Relaxed structures from a DFT study of interstitial B at the Si core of the basal 90° Shockley partial in SiC (P63mc)

They can include metastable forms and reference structures, such as a clean host or a free molecule. Learned potentials proposed many of the starting structures, and made any amorphous part.

The defect in the dipole's cell (BC448Si448, charge +1), relaxed in r2SCAN:
897
Lattice="19.5304 -20.1947 -1.4829 17.7455 20.1947 1.5496 0 0 12.3107" pbc="T T T"
C 7.011 -2.981 -0.084
Si 5.334 -2.254 -0.101
C 19.113 -17.968 -0.021
Si 20.91 -17.344 -0.027
C 15.702 -15.418 0.001
C 20.99 -15.45 -0.005
Si 17.475 -14.796 0.002
Si 22.781 -14.826 -0.001
C 17.505 -12.904 0.018
C 22.818 -12.92 0.022
Si 15.743 -12.27 0.022
Si 21.045 -12.286 0.022
Si 26.391 -12.315 0.044
C 10.429 -10.415 0.028
C 15.738 -10.393 0.037
C 21.053 -10.39 0.038
C 26.4 -10.395 0.048
Si 13.964 -9.776 0.037
Si 19.273 -9.759 0.04
Si 24.62 -9.748 0.045
C 8.647 -7.953 0.006
C 29.974 -7.822 0.05
Si 10.419 -7.357 0.039
C 31.816 -5.316 0.032
Si 6.935 -4.853 -0.032
Si 28.184 -4.573 0.041
C 33.747 -2.813 0.006
C 28.178 -2.586 0.019
Si 31.986 -2.148 0.001
C 13.94 -7.899 0.052
C 19.249 -7.863 0.056
C 24.616 -7.828 0.056
Si 15.694 -7.258 0.059
Si 21.02 -7.232 0.059
Si 26.399 -7.178 0.057
C 10.411 -5.509 0.061
C 15.641 -5.375 0.081
C 20.966 -5.339 0.075
C 26.384 -5.248 0.065
Si 12.137 -4.819 0.083
Si 17.387 -4.728 0.082
Si 22.733 -4.696 0.079
C 12.081 -2.934 0.129
C 17.271 -2.836 0.102
C 22.616 -2.801 0.097
Si 15.475 -2.219 0.116
Si 20.783 -2.189 0.098
Si 26.232 -2.081 0.109
C 15.246 -0.334 0.143
C 20.562 -0.306 0.115
Si 18.755 0.323 0.113
Si 24.038 0.372 0.145
Si 10.318 -2.408 0.155
Si 13.42 0.279 0.192
C 25.821 -0.243 0.284
C 9.894 -0.574 0.451
C 8.308 -0.559 1.101
Si 7.889 -2.392 1.442
C 2.933 -0.318 1.419
C 29.699 -0.192 1.422
Si 4.762 0.292 1.369
C 4.941 2.184 1.433
Si 6.78 2.768 1.439
Si 18.259 -17.33 1.522
C 23.661 -15.471 1.533
C 18.336 -15.439 1.538
Si 14.843 -14.771 1.541
Si 20.118 -14.811 1.538
Si 7.766 -7.351 1.539
C 7.779 -5.496 1.522
C 4.439 -2.877 1.45
C 31.011 -2.758 1.547
Si 2.716 -2.214 1.456
Si 34.681 -2.185 1.541
Si 29.228 -2.047 1.531
C 34.898 -0.291 1.52
Si 36.698 0.334 1.519
Si 31.471 0.393 1.491
C 31.616 2.284 1.534
Si 33.386 2.89 1.537
C 6.822 4.677 1.494
C 12.207 9.78 1.549
Si 10.431 10.438 1.542
C 15.801 12.31 1.532
C 21.1 12.282 1.535
Si 17.586 12.931 1.529
Si 22.872 12.886 1.536
Si 12.245 12.974 1.53
C 17.646 14.824 1.51
C 22.909 14.762 1.513
Si 14.106 15.484 1.51
Si 19.438 15.451 1.504
C 19.558 17.348 1.474
Si 17.816 17.996 1.478
C 14.861 -12.891 1.557
C 20.155 -12.912 1.557
C 25.49 -12.944 1.575
Si 13.096 -12.267 1.56
Si 18.387 -12.281 1.56
Si 23.715 -12.295 1.566
C 13.089 -10.404 1.573
C 18.39 -10.393 1.576
C 23.726 -10.389 1.579
Si 11.314 -9.805 1.57
Si 16.614 -9.763 1.579
Si 21.942 -9.756 1.58
Si 27.293 -9.748 1.589
C 11.301 -7.945 1.578
C 16.587 -7.874 1.595
C 21.927 -7.851 1.595
C 27.297 -7.817 1.592
Si 13.052 -7.297 1.593
Si 18.349 -7.243 1.598
Si 23.705 -7.213 1.597
Si 29.081 -7.171 1.587
C 13.017 -5.425 1.618
C 18.291 -5.356 1.616
C 23.663 -5.313 1.611
C 29.096 -5.232 1.577
Si 9.541 -4.918 1.602
Si 14.749 -4.752 1.624
Si 20.048 -4.716 1.617
Si 25.442 -4.651 1.614
Si 30.932 -4.66 1.569
C 19.926 -2.824 1.634
C 25.349 -2.754 1.635
Si 18.116 -2.202 1.64
Si 23.48 -2.16 1.638
C 10.508 2.086 1.646
C 15.933 2.203 1.641
C 21.246 2.228 1.627
C 26.451 2.383 1.628
Si 12.301 2.77 1.643
Si 17.694 2.838 1.628
Si 22.982 2.877 1.627
Si 28.189 3.04 1.554
C 12.236 4.674 1.6
C 17.612 4.727 1.603
C 22.921 4.758 1.601
C 28.186 4.881 1.559
Si 8.628 5.288 1.559
Si 14.019 5.333 1.598
Si 19.376 5.366 1.598
Si 24.662 5.433 1.594
Si 29.96 5.462 1.555
C 8.637 7.221 1.553
C 13.992 7.241 1.575
C 19.339 7.257 1.578
C 24.644 7.3 1.577
C 29.958 7.327 1.569
Si 12.204 7.865 1.567
Si 17.558 7.88 1.574
Si 22.868 7.894 1.576
Si 28.183 7.926 1.571
C 17.551 9.771 1.556
C 22.857 9.764 1.561
Si 15.777 10.408 1.55
Si 21.089 10.396 1.555
Si 26.397 10.38 1.567
C 9.556 -3.088 1.665
C 14.647 -2.86 1.653
Si 12.863 -2.26 1.677
C 17.907 -0.317 1.652
C 23.211 -0.28 1.673
Si 16.095 0.309 1.671
Si 21.406 0.337 1.653
C 12.572 -0.377 1.758
Si 10.701 0.186 1.889
Si 26.644 0.534 1.858
Si 7.493 0.207 2.748
C 5.621 -0.36 2.879
Si 28.852 0.554 2.876
Si 6.935 -4.854 3.046
C 7.012 -2.981 2.994
Si 5.334 -2.254 2.977
C 32.265 -0.262 3.037
Si 2.079 0.321 2.969
C 7.686 2.105 2.968
C 2.246 2.213 2.99
Si 4.061 2.826 2.981
Si 5.933 5.332 3.034
C 20.29 14.806 3.048
Si 22.071 15.421 3.043
Si 16.783 15.464 3.046
C 16.902 17.362 3.024
C 19.11 -17.969 3.059
Si 20.909 -17.345 3.052
C 20.989 -15.451 3.073
C 15.694 -15.423 3.077
Si 17.469 -14.8 3.079
Si 22.781 -14.827 3.076
C 17.502 -12.907 3.096
C 22.817 -12.921 3.1
Si 15.74 -12.274 3.099
Si 21.044 -12.287 3.1
Si 26.391 -12.315 3.121
C 10.429 -10.417 3.106
C 15.737 -10.396 3.114
C 21.053 -10.391 3.116
C 26.4 -10.396 3.125
Si 13.964 -9.778 3.115
Si 19.273 -9.76 3.118
Si 24.62 -9.75 3.122
C 8.647 -7.954 3.084
C 13.94 -7.9 3.13
C 19.248 -7.864 3.134
C 24.616 -7.832 3.133
C 29.974 -7.823 3.127
Si 10.419 -7.357 3.117
Si 15.694 -7.258 3.137
Si 21.019 -7.234 3.136
Si 26.4 -7.183 3.133
C 10.411 -5.509 3.139
C 26.384 -5.26 3.141
C 31.815 -5.316 3.111
Si 28.181 -4.577 3.113
C 33.743 -2.812 3.084
C 28.172 -2.597 3.088
Si 31.98 -2.149 3.077
Si 34.058 0.351 3.058
C 34.221 2.241 3.073
C 29.022 2.401 3.072
Si 9.544 2.693 3.137
Si 30.784 2.95 3.071
C 9.528 4.628 3.116
C 14.934 4.711 3.143
C 20.273 4.737 3.14
C 25.548 4.83 3.131
C 30.82 4.821 3.089
Si 11.32 5.298 3.13
Si 16.707 5.355 3.137
Si 22.027 5.382 3.135
Si 27.303 5.474 3.102
C 11.311 7.222 3.108
C 16.671 7.253 3.116
C 21.996 7.266 3.118
C 27.296 7.329 3.108
Si 9.532 7.866 3.092
Si 14.884 7.873 3.111
Si 20.218 7.884 3.114
Si 25.52 7.915 3.114
C 9.538 9.791 3.081
C 14.883 9.773 3.092
C 20.208 9.766 3.097
C 25.511 9.772 3.107
Si 13.106 10.417 3.086
Si 18.438 10.404 3.091
Si 23.737 10.386 3.098
C 13.128 12.33 3.071
C 18.458 12.299 3.072
C 23.739 12.257 3.08
Si 14.922 12.944 3.068
Si 20.235 12.918 3.07
C 14.979 14.84 3.051
C 15.641 -5.375 3.158
C 20.963 -5.341 3.152
Si 12.137 -4.819 3.16
Si 17.387 -4.728 3.159
Si 22.731 -4.699 3.152
C 12.081 -2.934 3.206
C 17.27 -2.836 3.178
C 22.611 -2.804 3.169
Si 10.318 -2.408 3.232
Si 15.474 -2.219 3.193
Si 20.78 -2.19 3.172
Si 26.22 -2.083 3.176
C 15.246 -0.334 3.219
C 20.557 -0.306 3.182
Si 18.752 0.323 3.185
Si 24.029 0.368 3.224
C 13.242 2.171 3.194
C 18.599 2.215 3.169
C 23.867 2.259 3.167
Si 15.014 2.819 3.176
Si 20.348 2.852 3.161
Si 25.571 2.971 3.156
C 25.824 -0.227 3.316
Si 13.42 0.279 3.269
C 9.895 -0.574 3.528
C 8.308 -0.559 4.179
Si 4.763 0.292 4.447
C 4.439 -2.877 4.528
Si 7.889 -2.392 4.52
Si 2.717 -2.214 4.534
C 2.935 -0.319 4.498
C 29.622 -0.192 4.456
Si 31.418 0.39 4.549
C 4.942 2.184 4.511
Si 6.78 2.768 4.517
C 18.013 19.892 4.539
Si 18.251 -17.332 4.599
C 23.661 -15.471 4.611
C 18.332 -15.441 4.614
Si 14.838 -14.775 4.618
Si 20.115 -14.812 4.615
C 14.859 -12.894 4.635
C 20.153 -12.913 4.635
Si 13.094 -12.272 4.637
Si 18.386 -12.282 4.637
Si 23.715 -12.296 4.644
Si 11.314 -9.807 4.647
Si 7.767 -7.352 4.617
C 7.779 -5.497 4.6
Si 30.927 -4.66 4.646
C 30.999 -2.757 4.622
Si 34.675 -2.185 4.619
Si 29.21 -2.052 4.595
C 34.885 -0.291 4.601
Si 36.691 0.334 4.598
C 31.595 2.277 4.604
Si 33.371 2.885 4.61
Si 28.173 3.027 4.617
C 6.822 4.677 4.572
C 28.181 4.87 4.631
Si 8.628 5.287 4.637
Si 29.954 5.455 4.63
C 8.638 7.221 4.63
C 29.956 7.321 4.645
Si 12.204 7.865 4.645
Si 28.182 7.922 4.648
C 12.207 9.78 4.627
C 17.551 9.771 4.633
C 22.857 9.764 4.639
Si 10.431 10.438 4.619
Si 15.777 10.408 4.628
Si 21.089 10.396 4.633
Si 26.397 10.379 4.645
C 15.801 12.31 4.61
C 21.1 12.282 4.613
Si 17.586 12.931 4.607
Si 22.872 12.886 4.614
Si 12.244 12.974 4.607
C 17.646 14.824 4.588
C 22.909 14.762 4.591
Si 14.105 15.484 4.587
Si 19.438 15.451 4.582
C 19.558 17.348 4.553
Si 17.816 17.995 4.558
C 25.49 -12.945 4.653
C 13.088 -10.407 4.65
C 18.389 -10.394 4.653
C 23.726 -10.39 4.657
Si 16.614 -9.764 4.656
Si 21.942 -9.757 4.658
Si 27.293 -9.75 4.667
C 11.301 -7.947 4.656
C 16.586 -7.875 4.673
C 21.926 -7.853 4.672
C 27.297 -7.821 4.67
Si 13.052 -7.297 4.671
Si 18.349 -7.244 4.676
Si 23.703 -7.216 4.674
Si 29.08 -7.173 4.664
C 13.017 -5.425 4.695
C 18.29 -5.356 4.694
C 23.659 -5.317 4.687
C 29.093 -5.234 4.654
Si 9.541 -4.918 4.679
Si 14.749 -4.752 4.702
Si 20.047 -4.717 4.694
Si 25.438 -4.661 4.682
C 9.556 -3.088 4.743
C 14.648 -2.859 4.731
C 19.924 -2.824 4.709
C 25.338 -2.765 4.7
Si 18.114 -2.202 4.717
Si 23.469 -2.167 4.708
C 17.904 -0.317 4.726
C 23.177 -0.288 4.734
Si 16.093 0.309 4.747
Si 21.384 0.337 4.721
C 10.508 2.086 4.724
C 15.932 2.203 4.718
C 21.241 2.228 4.703
C 26.432 2.387 4.694
Si 12.301 2.77 4.721
Si 17.693 2.839 4.705
Si 22.976 2.877 4.697
C 12.236 4.673 4.678
C 17.612 4.727 4.68
C 22.92 4.759 4.677
Si 14.019 5.333 4.676
Si 19.376 5.366 4.675
Si 24.661 5.434 4.666
C 13.992 7.241 4.653
C 19.339 7.257 4.656
C 24.643 7.299 4.655
Si 17.558 7.88 4.652
Si 22.868 7.894 4.654
Si 12.863 -2.26 4.754
C 12.572 -0.377 4.836
Si 26.614 0.539 4.863
Si 10.702 0.186 4.967
Si 7.493 0.207 5.826
Si 28.803 0.555 5.945
C 5.622 -0.361 5.957
Si 2.079 0.321 6.046
C 7.687 2.105 6.046
C 19.109 -17.97 6.133
Si 20.908 -17.345 6.128
C 20.988 -15.451 6.15
Si 6.935 -4.854 6.124
C 7.012 -2.981 6.072
Si 5.335 -2.254 6.054
C 32.216 -0.26 6.109
Si 34.033 0.351 6.132
C 2.247 2.213 6.067
C 34.207 2.24 6.148
C 29.01 2.394 6.139
Si 4.061 2.826 6.058
Si 30.773 2.946 6.143
Si 5.933 5.332 6.112
C 13.127 12.331 6.149
C 18.459 12.299 6.149
Si 14.922 12.945 6.146
Si 20.235 12.917 6.148
C 14.977 14.842 6.13
C 20.291 14.806 6.126
Si 22.072 15.421 6.121
Si 16.782 15.465 6.124
C 16.898 17.363 6.102
C 15.691 -15.425 6.155
Si 17.468 -14.801 6.156
Si 22.781 -14.827 6.154
C 17.501 -12.908 6.173
C 22.817 -12.921 6.177
Si 15.739 -12.276 6.176
Si 21.044 -12.287 6.177
Si 26.391 -12.315 6.199
C 10.429 -10.419 6.183
C 15.737 -10.397 6.191
C 21.053 -10.392 6.193
C 26.4 -10.396 6.203
Si 13.964 -9.778 6.192
Si 19.272 -9.761 6.195
Si 24.619 -9.751 6.2
C 8.648 -7.955 6.162
C 13.94 -7.9 6.207
C 19.248 -7.864 6.211
C 24.614 -7.833 6.211
C 29.973 -7.822 6.205
Si 10.419 -7.357 6.194
Si 15.694 -7.258 6.214
Si 21.018 -7.234 6.213
Si 26.399 -7.187 6.209
C 10.411 -5.509 6.217
C 15.641 -5.375 6.236
C 20.962 -5.341 6.229
C 26.382 -5.264 6.215
C 31.812 -5.313 6.188
Si 12.137 -4.819 6.238
Si 17.387 -4.728 6.237
Si 22.729 -4.701 6.229
Si 28.177 -4.582 6.188
C 22.607 -2.806 6.245
C 33.733 -2.808 6.162
C 28.16 -2.6 6.162
Si 20.775 -2.189 6.248
Si 26.212 -2.109 6.225
Si 31.966 -2.15 6.152
C 18.597 2.215 6.247
C 23.859 2.254 6.242
Si 9.544 2.693 6.215
Si 20.347 2.853 6.239
Si 25.557 2.983 6.213
C 9.529 4.627 6.194
C 14.934 4.711 6.22
C 20.274 4.737 6.218
C 25.545 4.832 6.207
C 30.814 4.816 6.165
Si 11.32 5.297 6.207
Si 16.707 5.354 6.215
Si 22.028 5.381 6.213
Si 27.305 5.463 6.18
C 11.311 7.222 6.186
C 16.671 7.252 6.194
C 21.997 7.265 6.196
C 27.297 7.32 6.187
Si 9.532 7.865 6.17
Si 14.884 7.873 6.189
Si 20.219 7.883 6.192
Si 25.521 7.908 6.193
C 9.538 9.79 6.158
C 14.883 9.773 6.17
C 20.208 9.766 6.175
C 25.512 9.767 6.185
Si 13.106 10.417 6.164
Si 18.439 10.403 6.169
Si 23.738 10.383 6.176
C 23.74 12.256 6.158
C 12.082 -2.934 6.284
C 17.272 -2.835 6.257
Si 10.318 -2.408 6.31
Si 15.475 -2.218 6.271
C 15.247 -0.333 6.298
C 20.543 -0.306 6.256
C 25.761 -0.269 6.275
Si 13.421 0.279 6.348
Si 18.745 0.323 6.262
Si 23.967 0.358 6.279
C 13.242 2.171 6.272
Si 15.014 2.819 6.254
C 9.895 -0.574 6.606
C 8.309 -0.559 7.256
Si 4.763 0.292 7.524
C 4.439 -2.877 7.605
Si 7.89 -2.392 7.597
Si 2.716 -2.214 7.611
C 2.935 -0.319 7.574
C 29.539 -0.174 7.57
Si 31.391 0.396 7.633
C 4.942 2.184 7.588
Si 6.78 2.768 7.594
C 6.822 4.677 7.649
C 19.557 17.348 7.63
Si 17.815 17.995 7.635
C 18.013 19.891 7.615
Si 18.254 -17.331 7.674
C 23.661 -15.471 7.688
C 18.334 -15.44 7.691
Si 14.839 -14.777 7.697
Si 20.116 -14.811 7.692
C 14.858 -12.895 7.713
C 20.154 -12.912 7.712
C 25.49 -12.944 7.731
Si 13.094 -12.27 7.714
Si 18.387 -12.281 7.714
Si 23.715 -12.296 7.721
C 13.089 -10.406 7.726
C 18.389 -10.393 7.731
C 23.726 -10.389 7.735
Si 11.314 -9.806 7.724
Si 16.614 -9.763 7.732
Si 21.942 -9.757 7.735
Si 27.292 -9.749 7.745
C 11.301 -7.946 7.733
C 16.587 -7.874 7.75
C 21.925 -7.852 7.75
C 27.295 -7.818 7.749
Si 7.767 -7.352 7.694
Si 13.052 -7.297 7.748
Si 29.08 -7.175 7.742
C 7.779 -5.497 7.677
C 29.091 -5.232 7.731
Si 30.925 -4.657 7.724
C 30.989 -2.749 7.701
Si 34.673 -2.184 7.694
Si 29.198 -2.051 7.673
C 34.882 -0.291 7.667
Si 36.69 0.334 7.67
C 31.582 2.278 7.682
Si 33.365 2.884 7.688
Si 28.179 3.003 7.695
C 28.18 4.85 7.714
Si 8.628 5.287 7.715
Si 29.951 5.447 7.709
C 8.638 7.221 7.708
C 13.992 7.241 7.731
C 19.339 7.257 7.734
C 24.646 7.289 7.737
C 29.955 7.315 7.724
Si 12.204 7.865 7.722
Si 17.558 7.88 7.73
Si 22.87 7.89 7.733
Si 28.181 7.92 7.726
C 12.207 9.78 7.705
C 17.551 9.771 7.711
C 22.858 9.761 7.717
Si 10.431 10.438 7.697
Si 15.777 10.408 7.706
Si 21.09 10.395 7.71
Si 26.398 10.378 7.723
C 15.801 12.31 7.688
C 21.101 12.281 7.69
Si 17.586 12.931 7.685
Si 22.872 12.885 7.691
Si 12.243 12.975 7.685
C 17.646 14.824 7.666
C 22.909 14.761 7.668
Si 14.101 15.486 7.665
Si 19.438 15.451 7.66
Si 18.35 -7.243 7.753
Si 23.702 -7.217 7.751
C 13.017 -5.424 7.773
C 18.292 -5.355 7.772
C 23.658 -5.316 7.765
Si 9.541 -4.918 7.757
Si 14.749 -4.752 7.78
Si 20.048 -4.715 7.773
Si 25.436 -4.672 7.754
C 9.557 -3.088 7.82
C 14.648 -2.859 7.809
C 19.927 -2.821 7.79
C 25.334 -2.769 7.763
Si 12.864 -2.26 7.832
Si 18.115 -2.201 7.796
Si 23.454 -2.161 7.785
C 17.907 -0.316 7.809
C 23.145 -0.286 7.813
Si 16.095 0.31 7.827
Si 21.367 0.334 7.796
Si 26.39 0.568 7.752
C 10.509 2.086 7.801
C 15.933 2.203 7.797
C 21.241 2.228 7.783
C 26.429 2.382 7.755
Si 12.301 2.77 7.798
Si 17.693 2.838 7.784
Si 22.977 2.878 7.777
C 12.236 4.673 7.756
C 17.613 4.726 7.758
C 22.921 4.756 7.757
Si 14.019 5.332 7.754
Si 19.376 5.366 7.754
Si 24.666 5.42 7.753
C 12.573 -0.377 7.914
Si 10.702 0.186 8.045
Si 7.493 0.207 8.904
C 5.621 -0.36 9.034
C 7.012 -2.981 9.149
Si 5.335 -2.254 9.132
Si 2.079 0.321 9.122
C 7.686 2.105 9.123
C 2.246 2.213 9.144
Si 4.06 2.826 9.135
C 19.111 -17.968 9.21
Si 20.909 -17.345 9.205
C 20.989 -15.45 9.227
C 15.7 -15.418 9.232
Si 17.473 -14.797 9.233
Si 22.781 -14.827 9.231
C 8.648 -7.954 9.239
Si 6.935 -4.854 9.201
C 33.736 -2.809 9.238
C 28.181 -2.593 9.249
Si 31.971 -2.146 9.231
C 32.236 -0.257 9.174
C 25.637 -0.249 9.181
Si 34.044 0.352 9.2
Si 28.895 0.527 9.165
C 34.213 2.242 9.222
C 28.997 2.376 9.239
Si 30.775 2.941 9.232
C 30.812 4.811 9.247
Si 5.933 5.332 9.189
Si 9.532 7.865 9.248
C 9.538 9.791 9.236
C 14.882 9.773 9.247
Si 13.106 10.417 9.241
Si 18.439 10.403 9.247
C 13.127 12.331 9.226
C 18.459 12.298 9.227
C 23.74 12.256 9.235
Si 14.922 12.945 9.223
Si 20.236 12.917 9.225
C 14.977 14.843 9.206
C 20.291 14.806 9.203
Si 22.072 15.421 9.198
Si 16.781 15.465 9.201
C 16.897 17.364 9.178
C 17.504 -12.905 9.25
C 22.817 -12.921 9.255
Si 15.742 -12.271 9.252
Si 21.045 -12.286 9.255
Si 26.39 -12.315 9.277
C 10.429 -10.417 9.26
C 15.738 -10.394 9.267
C 21.053 -10.39 9.271
C 26.4 -10.395 9.281
Si 13.964 -9.777 9.269
Si 19.273 -9.76 9.273
Si 24.619 -9.75 9.278
C 13.94 -7.9 9.285
C 19.249 -7.863 9.289
C 24.615 -7.829 9.289
C 29.973 -7.822 9.283
Si 10.419 -7.357 9.271
Si 15.695 -7.258 9.292
Si 21.02 -7.232 9.292
Si 26.398 -7.183 9.29
C 10.411 -5.509 9.294
C 15.642 -5.375 9.314
C 20.965 -5.339 9.308
C 26.381 -5.251 9.297
C 31.813 -5.313 9.264
Si 12.137 -4.819 9.316
Si 17.388 -4.728 9.315
Si 22.732 -4.697 9.31
Si 28.183 -4.594 9.273
C 17.272 -2.835 9.335
C 22.613 -2.8 9.33
Si 15.475 -2.218 9.349
Si 20.778 -2.187 9.331
Si 26.21 -2.179 9.301
C 20.555 -0.304 9.347
Si 18.751 0.323 9.346
C 13.242 2.171 9.35
C 18.599 2.215 9.326
C 23.866 2.256 9.326
Si 9.544 2.693 9.293
Si 15.014 2.819 9.332
Si 20.348 2.852 9.319
Si 25.584 2.934 9.341
C 9.528 4.628 9.272
C 14.934 4.711 9.298
C 20.274 4.736 9.297
C 25.557 4.8 9.295
Si 11.32 5.297 9.285
Si 16.707 5.354 9.293
Si 22.028 5.38 9.293
Si 27.307 5.459 9.26
C 11.311 7.222 9.263
C 16.671 7.252 9.272
C 21.996 7.263 9.274
C 27.297 7.318 9.263
Si 14.884 7.873 9.267
Si 20.219 7.883 9.27
Si 25.522 7.909 9.27
C 20.208 9.765 9.252
C 25.512 9.768 9.262
Si 23.739 10.383 9.254
C 12.081 -2.934 9.361
Si 10.318 -2.408 9.388
C 15.248 -0.333 9.376
Si 13.421 0.279 9.426
Si 23.935 0.375 9.36
B 27.043 -0.059 9.571
C 9.895 -0.574 9.684
C 8.308 -0.559 10.334
Si 4.762 0.292 10.602
C 4.439 -2.877 10.683
Si 7.889 -2.392 10.675
Si 2.716 -2.214 10.688
C 2.934 -0.319 10.651
C 34.888 -0.29 10.743
C 29.702 -0.177 10.688
Si 36.693 0.334 10.746
Si 31.47 0.395 10.732
C 4.941 2.184 10.666
Si 6.78 2.768 10.672
C 6.822 4.677 10.727
C 17.646 14.824 10.742
C 22.909 14.762 10.746
Si 14.102 15.486 10.742
Si 19.438 15.451 10.737
C 19.557 17.348 10.707
Si 17.815 17.996 10.711
C 18.012 19.892 10.688
Si 18.26 -17.329 10.753
C 23.661 -15.47 10.766
C 18.337 -15.438 10.769
Si 14.853 -14.761 10.776
Si 20.118 -14.81 10.77
C 14.866 -12.884 10.791
C 20.155 -12.911 10.79
C 25.49 -12.944 10.808
Si 13.098 -12.266 10.793
Si 18.388 -12.28 10.792
Si 23.715 -12.295 10.799
C 13.09 -10.403 10.805
C 18.39 -10.392 10.809
C 23.726 -10.388 10.813
Si 11.314 -9.805 10.802
Si 16.614 -9.763 10.811
Si 21.943 -9.755 10.813
Si 27.292 -9.748 10.823
C 11.301 -7.945 10.811
C 16.587 -7.874 10.828
C 21.928 -7.849 10.828
C 27.296 -7.816 10.826
Si 7.766 -7.351 10.772
Si 13.052 -7.297 10.826
Si 18.35 -7.243 10.831
Si 23.706 -7.211 10.831
Si 29.081 -7.173 10.821
C 7.779 -5.496 10.755
C 18.292 -5.355 10.85
C 23.665 -5.306 10.844
C 29.095 -5.231 10.813
Si 9.541 -4.918 10.835
Si 30.932 -4.659 10.803
Si 25.441 -4.648 10.848
C 31.007 -2.757 10.782
Si 34.677 -2.184 10.771
Si 29.231 -2.036 10.783
C 31.609 2.285 10.764
Si 33.382 2.89 10.765
Si 28.201 3.039 10.804
C 12.236 4.674 10.833
C 17.613 4.726 10.836
C 22.923 4.757 10.834
C 28.19 4.876 10.795
Si 8.628 5.287 10.792
Si 14.019 5.333 10.831
Si 19.376 5.366 10.832
Si 24.666 5.424 10.827
Si 29.961 5.46 10.792
C 8.637 7.221 10.786
C 13.992 7.241 10.808
C 19.339 7.257 10.811
C 24.646 7.292 10.809
C 29.958 7.324 10.802
Si 12.204 7.865 10.8
Si 17.558 7.88 10.808
Si 22.87 7.891 10.809
Si 28.183 7.922 10.803
C 12.207 9.78 10.782
C 17.551 9.771 10.789
C 22.858 9.762 10.795
Si 10.431 10.438 10.775
Si 15.777 10.408 10.783
Si 21.09 10.395 10.788
Si 26.398 10.379 10.8
C 15.801 12.31 10.765
C 21.101 12.281 10.768
Si 17.586 12.931 10.762
Si 22.872 12.886 10.769
Si 12.244 12.976 10.762
C 13.017 -5.424 10.85
Si 14.749 -4.752 10.857
Si 20.049 -4.715 10.851
C 9.556 -3.088 10.898
C 14.647 -2.86 10.887
C 19.928 -2.822 10.869
C 25.35 -2.725 10.866
Si 12.863 -2.26 10.91
Si 18.116 -2.202 10.875
Si 23.469 -2.155 10.872
C 17.908 -0.317 10.888
C 23.196 -0.281 10.915
Si 16.096 0.309 10.906
Si 21.391 0.338 10.891
C 10.508 2.086 10.879
C 15.933 2.203 10.875
C 21.245 2.228 10.862
C 26.473 2.369 10.896
Si 12.301 2.77 10.876
Si 17.694 2.838 10.862
Si 22.98 2.877 10.866
C 12.572 -0.377 10.991
Si 10.701 0.186 11.123
Si 26.865 0.608 11.4
Si 7.492 0.207 11.981
C 5.62 -0.36 12.112
Si 2.079 0.321 12.2
Si 28.98 0.599 12.222
C 7.686 2.105 12.201
C 2.246 2.213 12.222
Si 4.06 2.826 12.213
C 32.282 -0.261 12.27
Si 34.068 0.352 12.289
C 34.222 2.243 12.303
C 29.074 2.449 12.326
Si 30.818 2.978 12.314
C 9.528 4.628 12.349
C 30.837 4.841 12.325
Si 5.933 5.332 12.267
Si 27.306 5.473 12.339
C 11.311 7.222 12.341
C 16.671 7.253 12.349
C 27.297 7.329 12.341
Si 9.532 7.866 12.325
Si 14.884 7.874 12.344
Si 20.219 7.883 12.347
Si 25.521 7.912 12.346
C 9.538 9.791 12.314
C 14.883 9.774 12.325
C 20.208 9.766 12.33
C 25.511 9.771 12.339
Si 13.106 10.417 12.319
Si 18.439 10.403 12.324
Si 23.738 10.385 12.331
C 13.127 12.331 12.303
C 18.458 12.299 12.304
C 23.739 12.257 12.313
Si 14.922 12.944 12.3
Si 20.235 12.917 12.302
C 14.978 14.842 12.283
C 20.29 14.806 12.28
Si 22.072 15.421 12.276
Si 16.782 15.465 12.278
C 16.899 17.363 12.255
C 13.242 2.171 12.427
C 18.6 2.215 12.403
C 23.873 2.26 12.403
Si 9.544 2.693 12.37
Si 15.014 2.819 12.409
Si 20.349 2.852 12.398
Si 25.572 2.976 12.413
C 14.934 4.711 12.376
C 20.274 4.737 12.374
C 25.551 4.831 12.368
Si 11.32 5.298 12.363
Si 16.706 5.354 12.371
Si 22.028 5.381 12.37
C 21.997 7.265 12.351
C 18.012 19.892 13.767
